Computed values

Within HISS, cubic Cu4AgNb in F-43m is found to have a B0 of 153 GPa.